First-principles data

MgNi2Ga2 (P4/mbm) was studied in r²SCAN, where its colour CIELAB (L*) equals 80, its colour CIELAB (a*) equals -3, its colour CIELAB (b*) equals 12 and its colour CIELAB (C*) equals 12.
Ag4Sn2Se5 (R-3m) was studied in r2SCAN+rVV10, where its colour CIELAB (L*) equals 71, its colour CIELAB (a*) equals -4, its colour CIELAB (b*) equals -4 and its colour CIELAB (C*) equals 5.